Sr₄PtAu [P4/mmm]; r2SCAN; theoretical density: 5.862 g cm⁻³; average distance from each atom to its closest neighbor: 3.224 Å; a-axis lattice constant: 5.295 Å; c-axis lattice parameter: 7.503 Å; average of the 8 shortest interatomic distances from the Pt site: 3.213 Å